DFT results

formula & case & functional & net spin on the atom (in its Voronoi cell) [electrons] \\
\hline
diamond cubic silicon & interstitial hafnium (Hf_i), charge +1, spin 3/2, about Td symmetry, nucleus: Si with 4 Si at 2.32 to 2.46 Å and 1 Hf at 2.52 Å, 2.52 Å from the atom with the most spin, mean of 4 alike & r²SCAN on HSE06 geometries & 0.069 \\